DFT results

## Ga at the Σ5 (310)[001] symmetric tilt grain boundary in bcc Mo, one solute atom per 0.78 nm²
RPBE results
remark: the same calculation in r2SCAN missed its lab check
ΔE_seg for the most stable segregation site, bulk Mo substitutional reference (negative = attractive): -0.33 eV